Computed values

[MACE-MPA-0 (machine-learned potential)] copper aluminium ditelluride (R3m): Hill shear modulus = 17.79 GPa, Young's modulus (Voigt–Reuss–Hill average) = 47.38 GPa, stiffness matrix element C11 = 78.09 GPa, stiffness matrix element C12 = 39.31 GPa, stiffness matrix element C13 = 27.51 GPa, stiffness matrix element C33 = 78.26 GPa
[LDA] phosphorus(III) fluoride (Ama2), at 0.5 GPa (remark: without LO-TO splitting): highest phonon wavenumber at q = 0 (without LO–TO splitting) = 831 cm⁻¹
[r2SCAN] Ag₂AuCu₂ (Cm): electronic DOS in a window of about ±0.4 eV centered on the Fermi energy = 0.267 states/eV per atom, ω_max(Γ) of the simulation cell = 181.2 cm⁻¹, mixing energy relative to Au₃Cu₂ and Ag₃Cu₂ in the C2/m structure = -26.15 meV/atom
[PBEsol] MoScV₄ (F-43m), on the lattice of ScMoCr4: lowest zone-centre optic mode frequency (negative when imaginary) = 144.1 cm⁻¹